First-principles data

Crystal; Symmetry; Case; experiment; Method; Remark; Result
Ca2HfO4; No. 55; -; -; a learned potential, on slabs that it relaxed and DFT didn't; -; "Wulff-averaged surface energy from slabs optimized by a machine learning interatomic potential without DFT relaxation 1.35 J/m^2; area fraction of the dominant facet family in the Wulff shape (MLIP-relaxed slabs, no DFT relaxation) 32 %; Wulff shape flatness (MLIP-relaxed slabs, no DFT relaxation) 1.01; equilibrium morphology elongation (slabs optimised with an ML potential, not with DFT) 1.26; sphericity Ψ of the Wulff construction from slabs optimized with a machine-learned interatomic potential and not with DFT 0.92"
CaTi(BO3)2; R-3; -; -; DD-RSH-CAM; -; calculated energy band gap 6.84 eV
Pt3Au2; No. 166; -; -; r²SCAN; -; "calculated density 20.15 g/cm3; ΔE vs. competing phases 26 meV/atom; crystal binding energy relative to isolated atoms 4.75 eV atom⁻¹; DOS(E_F) 0.89 per eV per atom"
Ag8Se(301) surface; No. 139; -; -; r2SCAN+rVV10; -; E_vac − E_F 4.60 eV
Zn4Fe4ScRh3O16; No. 12; -; -; HSE; -; heat of formation -1.68 eV atom⁻¹
Ag3SbS4; Pmn21; interstitial H; -; r2SCAN, against HSE06's band edges; -; "donor CTL below the CB minimum 0.42 eV; ionization energy of the deepest defect level, measured from the nearer band edge 0.42 eV; energy of the defect's acceptor level (E_VBM = 0) 0.77 eV; H⁺ interstitial formation energy at the valence band edge 0.36 eV"
Pr3NbO4Br6; No. 176; -; -; HSE; 4f levels left out; calculated direct band gap 3.54 eV
Ti2ZnAl; No. 123; -; -; r²SCAN; -; V/N 15.8 Å3/atom
calcium-ferrite-type CaGa2O4; -; -; -; the study of doping limits (r2SCAN, against HSE06's band edges); -; "n-type doping limit (E_CBM − E_F) 1.16 eV; p-type pinning energy relative to the VBM 1.24 eV"
Th2Ir6B(211) surface; No. 225; -; -; r²SCAN; -; surface energy per unit area 2.18 J/m^2
Cu2HgIn2S5; No. 8; -; -; r²SCAN; -; "shear modulus 24 GPa; elastic modulus (E) 64 GPa"
Mn3Co20B6; No. 225; -; -; r²SCAN; -; formation energy E_f of the most favorable swap defect between two different elements 0.04 eV
chalcopyrite BeSnP2(112) surface; -; -; -; r2SCAN+rVV10; may be polar; surface energy per unit area 1.15 J/m^2
ZrNiSn half-Heusler; -; -; -; r²SCAN; no self-trapped carrier was found; "self-trapping energy E_ST for electrons 0.00 eV; electron self-trapping energy at a metal or metalloid site 0.00 eV"
orthorhombic Ni2Si; -; -; formation enthalpy -34.1 kcal/mol (orthorhombic, 298 K); r²SCAN; -; heat of formation -0.53 eV atom⁻¹
Mg8Zr; No. 139; -; -; r2SCAN+rVV10; -; V/N 22.1 Å3/atom